Calculated properties

HSE06 predicts that a neutral Mg vacancy in MgYHgTl in F-43m (32-atom cell) has a computed E$_{gap}$ (HOMO-LUMO) of 0.000 eV. HSE06 predicts that intermetallic LaYPd$_{2}$In$_{4}$(010) in Amm2, No. 38 (4.6 Å film) has a computed band gap of 0.00 eV. LDA gives NiBi2O6 in P42/mnm (remark: doubtful) a net magnetization of 0.09 μB per atom. OFR2 gives Hf incorporated on the Zr sublattice in zirconium gold germanide Zr$_{2}$AuGe$_{2}$ in P4/mbm, No. 127 (1 in 12) (remark: doubtful: it includes the strain energy of another functional's geometry) a substitution energy E$_{sub}$ of 0.42 eV.